{"compound": "Sc/Ta co-substituted Pca2₁ ZrO₂ (Sc on 6.25% of cation sites, Ta on 6.25% of cation sites)", "system": "zero stress, single Zr₂₈Sc₂Ta₂O₆₄ SQS, lowest-energy unconstrained switching path found, 32 f.u. reversed", "method": "r²SCAN+rVV10", "remark": "not checked against measurements", "ferroelectric switching barrier [meV per formula unit]": 41.6}
{"compound": "wurtzite AlN alloyed with B at 8.33% of the cation sites", "system": "(0001)-oriented film at -2% biaxial strain, single Al₄₄B₄N₄₈ special quasirandom structure, lowest unconstrained polarization-switching path found for 48 formula units", "method": "LDA", "remark": "not checked against measurements", "ferroelectric switching barrier [meV per formula unit]": 95.3}
{"compound": "Ba-doped polar orthorhombic ZrO₂ (Pca2₁) with Ba on 3.12% of cation sites and charge-compensating vacancies on 1.56% of O sites", "system": "(001)-oriented film at +2% biaxial strain, single Zr₃₁BaO₆₃ special quasirandom structure, lowest unconstrained polarization-switching path found for 32 formula units", "method": "r²SCAN+rVV10", "remark": "not checked against measurements; the path passes a structure below both polar states; its saddle is one of uniform reversal", "ferroelectric switching barrier [meV per formula unit]": 22.6}
{"compound": "Sc/Ta co-substituted Pca2₁ Hf₀.₅Zr₀.₅O₂ (Sc on 12.5% of cation sites, Ta on 12.5% of cation sites)", "system": "fully relaxed, one Hf₁₂Zr₁₂Sc₄Ta₄O₆₄ SQS, uniform switching through the tetragonal P4_2/nmc structure", "method": "HSE06 on r²SCAN+rVV10 geometries", "remark": "not checked against measurements", "ferroelectric switching barrier [meV per formula unit]": 65.1}
{"compound": "wurtzite AlN alloyed with Lu at 16.7% of the cation sites", "system": "(0001)-oriented film at +1% biaxial strain, single Al₄₀Lu₈N₄₈ special quasirandom structure, lowest unconstrained polarization-switching path found for 48 formula units", "method": "r²SCAN+rVV10", "remark": "not checked against measurements", "ferroelectric switching barrier [meV per formula unit]": 72.3}
{"compound": "Sc/Nb co-substituted Pca2₁ HfO₂ (Sc on 3.12% of cation sites, Nb on 3.12% of cation sites)", "system": "zero stress, single Hf₃₀ScNbO₆₄ SQS, homogeneous polarization switching via Pbcm, O ions crossing the cation planes", "method": "LDA", "remark": "not checked against measurements", "ferroelectric switching barrier [meV per formula unit]": 162.7, "energy of the switched state relative to the initial state, with the dopant sites unchanged [meV per formula unit]": 0.0, "P_s along c (ΔP/2) [μC/cm²]": 67.4}
{"compound": "polar orthorhombic (Pca21) ZrO2 with Ti on 6.25% of the cation sites", "system": "(111) film at 0% biaxial strain, one quasi-random Zr30Ti2O64 cell, uniform polarization reversal with the polar and spacer layers swapping roles", "method": "HSE06 on r²SCAN+rVV10 geometries", "remark": "not checked against measurements; the band's highest image may be no saddle", "ferroelectric switching barrier [meV per formula unit]": 34.6}
{"compound": "Mg-doped polar orthorhombic HfO₂ (Pca2₁) with Mg on 3.12% of cation sites and charge-compensating vacancies on 1.56% of O sites", "system": "(001) epitaxial film, biaxial strain of 0%, alloy modelled by one Hf₃₁MgO₆₃ SQS, spatially uniform switching via a tetragonal structure", "method": "r2SCAN", "remark": "not checked against measurements; the tetragonal structure is distorted", "ferroelectric switching barrier [meV per formula unit]": 70.1, "energy of the switched state relative to the initial state, with the dopant sites unchanged [meV per formula unit]": 9.4, "P_s along c (ΔP/2) [μC/cm²]": 48.4}
{"compound": "polar orthorhombic (Pca21) HfO2 with Lu on 12.5% of the cation sites and Nb on 12.5% of the cation sites", "system": "stress-free, one quasi-random Hf24Lu4Nb4O64 cell, uniform polarization reversal through the tetragonal structure", "method": "r2SCAN", "remark": "not checked against measurements", "ferroelectric switching barrier [meV per formula unit]": 57.4, "energy of the switched state relative to the initial state, with the dopant sites unchanged [meV per formula unit]": -2.0, "P_s along c (ΔP/2) [μC/cm²]": 52.2}
{"compound": "polar Pca2₁ phase of Hf₀.₅Zr₀.₅O₂ with 6.25 cat.% Ti", "system": "(001)-oriented film at -1% epitaxial strain, biaxial, one Hf₁₅Zr₁₅Ti₂O₆₄ special quasirandom structure, uniform switching in which polar layers become spacers and vice versa", "method": "r2SCAN", "remark": "not checked against measurements", "ferroelectric switching barrier [meV per formula unit]": 60.9, "energy of the switched state relative to the initial state, with the dopant sites unchanged [meV per formula unit]": 0.1, "P_s along c (ΔP/2) [μC/cm²]": 55.1}
{"compound": "vacancy-compensated Y-doped Pca2₁ ZrO₂ (Y on 6.25% of cation sites, vacancies on 1.56% of O sites) with the dopants filling adjacent cation planes normal to b in turn", "system": "zero stress, Zr₃₀Y₂O₆₃ supercell, homogeneous switching with the polar and spacer layers exchanging roles", "method": "PBEsol", "remark": "not checked against measurements", "ferroelectric switching barrier [meV per formula unit]": 28.0, "energy of the switched state relative to the initial state, with the dopant sites unchanged [meV per formula unit]": 10.1, "P_s along c (ΔP/2) [μC/cm²]": 48.7}
{"compound": "Zr-substituted wurtzite AlN (cation-site fraction 18.8%) with compensating cation vacancies (cation-site fraction 6.25%)", "system": "zero stress, single Al₃₆Zr₉N₄₈ SQS, lowest-energy unconstrained switching path found, 48 f.u. reversed", "method": "PBEsol", "remark": "not checked against measurements", "ferroelectric switching barrier [meV per formula unit]": 56.8}